First-principles data

Within DFT-PBEsol, FeSn4 (P4/mcc) is found to have a shear modulus (VRH average) of 31.02 GPa, a Hill-averaged Young's modulus of 80.79 GPa, an elastic stiffness constant C11 of 109.6 GPa, an elastic stiffness constant C12 of 37.15 GPa, an elastic stiffness constant C13 of 51.83 GPa and an elastic stiffness constant C33 of 113.8 GPa.

Cu₂HgSnSe₂Te₂ (C2) was studied in r²SCAN-L (remark: doubtful: it includes the strain energy of another functional's geometry), where its formation energy per atom equals -0.22 eV atom⁻¹.

Within DFT-r2SCAN, the Co_As defect in Rh₂Ni₂AsP (P4mm) (1 in 4) is found to have an energy of substitution of 2.50 eV.

A neutral Rb interstitial in RbNaAgSb (P21/m) (32-atom cell, from the pure elements) was studied in DFT-PBEsol, where its E_form equals 1.20 eV.

Within DFT-r2SCAN, the (100) surface plane of SrO₂ (Immm) (10.5 Å film) is found to have an E_vac − E_VBM of 3.36 eV.

Within DFT-r2SCAN, the (001) surface plane of Ta₅WMo₆ (Immm) (13.5 Å film) is found to have a work function φ of 4.61 eV.

A neutral P vacancy (site 2 of 3) in Ga3Al3P5As (P2) (24-atom cell) was studied in EV93, where its computed widest band gap in the vicinity of the Fermi level equals 0.613 eV and its computed energy gap between occupied and unoccupied states equals 0.000 eV.

Within DFT (LDA), the (10-10) surface of YNiSn (P-62m) (6.2 Å film) (remark: doubtful: it includes the strain energy of another functional's geometry) is found to have an E_surf of 1.64 J/m^2.

Within PET-OMat-S (machine-learned potential), Nb₃W₆Ta₂Mo (Immm) is found to have a formation energy per atom of -0.05 eV atom⁻¹.

Ni5AlSe2 (I4/mmm) was studied in DFT-HSE06, where its computed electronic band gap equals 0.00 eV.

Within PET-OMAD-S (machine-learned potential), the Br_Te defect (site 2 of 3) in Zn₂SeTe (Cm) (1 in 9) is found to have an energy of substitution of -0.08 eV.

Mn₂ZrWO₈ (Cmmm) was studied in DFT-HSE06 (remark: not the ground state; doubtful: it includes the strain energy of another functional's geometry), where its formation energy per atom equals -2.34 eV atom⁻¹.

Sr₂Ba₃CaN₂Sb₂ (Fmmm) was studied in PET-OMat-S (machine-learned potential), where its volume per atom equals 30.6 Å3/atom.

YAuSi (P6₃mc) was studied in DFT-r2SCAN, where its DOS within ~0.4 eV of E_F equals 0.386 states/eV per atom.

The Vac_Fe⁰ defect (site 1 of 6) in MnFe₁₄Zn (Cmmm) (32-atom cell) was studied in PBEsol+DMFT, where its largest screened d-shell local moment in the paramagnetic phase equals 3.026 Bohr magnetons and its maximum equal-time d-shell moment equals 3.338 Bohr magnetons.

An atomically thin sheet of PdNb₂S₂Se₄ (C2/m) (2 layers) was studied in DFT-r2SCAN, where its DOS within ~0.2 eV of E_F equals 0.156 states/eV per atom.